CaCu5-type Cu5Sr, (0001) plane strained biaxially by +4.5%
functional: GGA-PBEsol
calculated band gap: 0.00 eV

WBiLiO6 in Imma
functional: r²SCAN
calculated band gap: 1.85 eV

trigonal Se in P3221
functional: WC
remark: doubtful: it relaxed to a cell whose proportions differ from the given one's by over 8%
calculated band gap: 0.33 eV
experiment: band gap 1.74 eV (hexagonal, 300 K)

HfSn2SiO8 in Pmmm
functional: GGA-PBEsol
calculated band gap: 1.58 eV

ordered WS1.5Se0.5 in Imm2
functional: GFN1-xTB (tight binding)
remark: doubtful: it relaxed to a cell whose proportions differ from the given one's by over 8%
calculated band gap: 1.58 eV

MoCrSi2 in P21, -0.8% biaxial strain in the (100) plane
functional: r²SCAN
calculated band gap: 0.00 eV

ordered Si0.5Ge0.5 in P3m1
functional: r2SCAN+rVV10
calculated band gap: 0.69 eV
experiment: Si0.5Ge0.5 (alloy, amorphous): optical gap 1.45 eV (film, hydrogenated a-Si,Ge:H, about 50 at.% Ge, glow discharge, Tauc plot)

ordered TiSi0.625Ge0.375 in C2/m, (100) plane strained biaxially by -2%
functional: RPBE
calculated band gap: 0.00 eV